Calculated properties

transition-state theory on rev-vdW-DF2//r2SCAN+rVV10 (no better than guessing on published processes) run on bare cubic TaN(100), distorted versus amorphous SiO2 with 4.1 OH per nm², initial uptake of methoxo(methyl)bis(methylcyclopentadienyl)hafnium with no inhibitor, partial pressure of the precursor: 10 Pa (remark: this method missed its lab check on sticking probabilities; first steps on ideal surfaces, not a film's selectivity; one patch of a glass that a learned potential made; the limits are for a further step that takes 1 s or no time; the reference surface relaxed to a lower form; the slab has a lower form; this approach missed its lab check on selectivity; uptake on TaN(100) may be too high) finished: lower bound on log10 of the TaN(100):SiO2 uptake-rate ratio at 250 °C = -1.0, lower bound on log10 of the TaN(100):SiO2 uptake-rate ratio at 350 °C = -3.1, upper limit of the base-10 logarithm of the uptake rate on TaN(100) relative to SiO2 at 250 °C = 0.9, upper limit of the base-10 logarithm of the uptake rate on TaN(100) relative to SiO2 at 350 °C = 1.9